DFT results

| Compound | Case | Method | Remark | E_b,F (positive if bound) w.r.t. interstitial F 8.4 Å into Si0.75Ge0.25 at E_F = E_V(Si0.75Ge0.25) [eV] | Dissociation energy to interstitial F 8.4 Å inside the Si0.75Ge0.25, Fermi level at the middle of the Si0.75Ge0.25 band gap [eV] | Binding energy (bound if positive) versus interstitial F at a depth of 8.4 Å in Si0.75Ge0.25, Fermi energy at the CBM of Si0.75Ge0.25 [eV] |
|---|---|---|---|---|---|---|
| Si dangling bond (backed by three Si) with added F near the interface of SiO2 on Si0.75Ge0.25(001) strained to Si | 0.8 Å into the Si0.75Ge0.25 from interface 2 | DFT-r2SCAN | one site in one model; the site was built around H, so may be tight; a lower structure may be missing; not checked against measurements | 2.63 | 2.91 | 2.60 |